First-principles data

Q: What does DFT (r2SCAN) give for C (Fd-3m)?
A: The Poisson's ratio (Hill average) is 0.068, the Vickers hardness (empirical estimate) is 82.52 GPa, the longitudinal speed of sound in a polycrystal is 18.29 km/s, the transverse speed of sound in a polycrystal is 12.45 km/s and the elastic Debye temperature is 2268 K.
When it is measured, the Poisson's ratio is 0.07 (diamond, indenter), the Knoop hardness is 7000 kgf/mm² (diamond, 298 K), the longitudinal speed of sound is 17.5 km/s (diamond), the transverse speed of sound is 12.8 km/s (diamond) and the Debye temperature is 1860 K (diamond, approximate).

Task: estimate the DFT (r2SCAN) result for C15 CaAl2 (Fd-3m).
Answer: Poisson's ratio (Hill average) 0.192, longitudinal speed of sound in a polycrystal 7.074 km/s, transverse speed of sound in a polycrystal 4.366 km/s and elastic Debye temperature 517.9 K

Task: estimate the revPBE+D3(BJ) result for cubic Br$_3$PbRb (in the CsPbBr$_3$ lattice).
Answer: Poisson's ratio (Hill average) 0.300

Task: estimate the DFT (PBEsol) result for GeSb (Fm-3m).
Answer: Poisson's ratio (Hill average) 0.278, longitudinal speed of sound in a polycrystal 4.175 km/s, transverse speed of sound in a polycrystal 2.316 km/s and elastic Debye temperature 268.4 K